Simulation summary

Formula & Case & Theory & Remark & Result \\
\hline
amorphous Ta2O5 with 4.7 OH per nm² & reaction O-H* + HfCp(OMe)3 → O-Hf(C5H5)(OMe)2* + MeOH (HfCp(OMe)3 = (cyclopentadienyl)trimethoxohafnium), 1.27 nm² cell & r²SCAN+rVV10 & not checked against measurements; one patch of a glass that a learned potential made; the slab has a lower form & reaction energy from the separated reactants to the adsorbed products -2.13 eV; reaction energy including product desorption, relative to the separated reactants -0.97 eV; desorption energy E$_{des}$ of the gas-phase product 1.15 eV \\
ligand-elimination step Ru(CH$_{2}$CHCHCH$_{2}$)* + O* → Ru* + CH$_{2}$CHCHCH$_{2}$O* on Ru(0001) & - & optB88-vdW//rev-vdW-DF2 & this method puts whole depositions too far uphill & reaction energy E$_{rxn}$, non-interacting separate adsorbates 0.74 eV \\
reaction COH* → OH* + C* on Si-terminated hexagonal MoSi2(10-11) & - & RPBE//rev-vdW-DF2 & not checked against measurements & reaction energy E$_{rxn}$, non-interacting separate adsorbates -1.23 eV \\
bare Cu(111) & reaction Hf(NO3)4 → HfN4O12* (with its ring open) at a full inhibitor layer of acetylacetone (enol) (bound by Hacac → C5H7O2* + ½ H2; 2.7 per nm²), less one molecule per cell,, 1.48 nm² cell & r²SCAN+rVV10 & not checked against measurements & reaction energy from the separated reactants to the adsorbed products -3.59 eV \\
decomposition of adsorbed CH$_{3}$C(CH$_{3}$)N to adsorbed CH$_{3}$CN and adsorbed CH$_{3}$ on N/Ti-terminated TiN(100) & - & RPBE//rev-vdW-DF2 & not checked against measurements & reaction energy E$_{rxn}$, non-interacting separate adsorbates 0.82 eV \\
(001)-oriented silicon with an otherwise bare 2×1 surface and rebonded SB step edges & reaction Cl* + H* → HCl(g) (recombinative desorption) at the two atoms of the upper terrace's last dimer (Si-Cl and Si-H), in-plane supercell area 4.73 nm² & RPBE//r²SCAN+rVV10 & not checked against measurements; other bonds change too; the steps were kept buckled, though a level form with spins is lower in some methods & E$_{rxn}$ to fully separated products 2.28 eV \\
β-Si3N4(0001) with 6.0 OH and 6.0 NH per nm² & reaction O-[C3H9Si]* + Hf(NMe2)4 → O-Hf(NMe2)3* + [C3H9Si]NMe2 (Hf(NMe2)4 = tetrakis(dimethylamido)hafnium) at a full inhibitor layer of (dimethylamino)trimethylsilane (bound by SiMe3(NMe2) + H* → SiC3H9* + C2H7N; 2.0 per nm²), less one molecule per cell,, 1.50 nm² cell & rev-vdW-DF2//r²SCAN+rVV10 & not checked against measurements; the slab has a lower form & reaction energy from the separated reactants to the adsorbed products -1.01 eV \\
bare Mo(110) & reaction MoO2Br2 → MoBr* + O* + O* + Br* (in which further bonds part too), 1.12 nm² cell & RPBE//r²SCAN+rVV10 & not checked against measurements; other bonds change too & annealed-surface reaction energy, separated reactants to adsorbed products -3.84 eV \\
the reaction Zr(N(CH3)2)2(Cp)* → Zr(N(CH3)2)(Cp)* + N(CH3)2* on Si-terminated ZrSi2(021) (axes c < a < b) & - & optB88-vdW//rev-vdW-DF2 & this method puts whole depositions too far uphill & reaction energy E$_{rxn}$, non-interacting separate adsorbates -0.74 eV \\
clean Si(001)-2x1, one subsurface Sn just under the site & reaction PH3(g) → PH2* + H* (dissociative adsorption) at the two atoms of one dimer (bare Si and bare Si), in-plane supercell area 2.36 nm² & HSE06-D3(BJ)//r²SCAN+rVV10 & not checked against measurements & reaction energy from separated reactants to product -2.37 eV \\
Ti(CH$_{3}$)Cl$_{3}$* -> Ti(CH$_{2}$)Cl$_{3}$* + H* on γ-TiAl(110) with Al termination & - & r²SCAN+rVV10//rev-vdW-DF2 & this method puts whole depositions too far uphill; the slab's lower magnetic state isn't used & reaction energy E$_{rxn}$, non-interacting separate adsorbates 0.06 eV \\
a-BN (sp²) & reaction B-N + HF → B-F + H-N of one molecule with one B-N bond, bond selected as typical, B–N distance 1.42 Å, first shell of 3 N for the attacked B and 3 B for the leaving N, B–N–B angles involving the bond 102°, 115° & r²SCAN+rVV10 & this method missed its lab check on reaction energies; the glass is a bond-switching model; the molecule splits at another bond first; the attacked bond doesn't fully break & reaction energy relative to the gas-phase molecule and the pristine glass (negative = exothermic) -0.84 eV \\
bond-breaking step that turns adsorbed ScHI$_{2}$ into adsorbed ScI$_{2}$ plus hydrogen adatom on Al/Sc-terminated Al$_{3}$Sc(111) & - & rev-vdW-DF2 & this method puts whole depositions too far uphill & reaction energy E$_{rxn}$, non-interacting separate adsorbates -0.06 eV \\
amorphous HfO$_{2}$ surface with an OH density of 6.7 nm⁻² & reaction Ru(tmm)(CO)3 → Ru(tmm)(CO)2* + CO (Ru(tmm)(CO)3 = tricarbonyl(trimethylenemethane)ruthenium) at a full inhibitor layer of bis(dimethylamino)dimethylsilane (bound by SiMe2(NMe2)2 + H* → SiC4H12N* + C2H7N; 1.7 per nm²), less one molecule per cell,, in-plane cell area 1.19 nm² & HSE06-D3(BJ)//r²SCAN+rVV10 & not checked against measurements; one patch of a glass that a learned potential made & reaction energy from the separated reactants to the adsorbed products -0.16 eV; reaction energy including product desorption, relative to the separated reactants 0.28 eV \\
reaction Rh(C2H4)2(Cp)* → Rh(cyclo[CCHCHCHCH])(C2H4)2* + H* on Al/Rh-terminated RhAl(110) & - & RPBE//rev-vdW-DF2 & this method puts whole depositions too far uphill & reaction energy E$_{rxn}$, non-interacting separate adsorbates 0.09 eV \\
SiF$_{2}$I$_{2}$_ad → SiF$_{2}$I_ad + I_ad on IrSi (011) (Si-terminated, axes b < a < c) & - & rev-vdW-DF2 & not checked against measurements & reaction energy E$_{rxn}$, non-interacting separate adsorbates -1.86 eV \\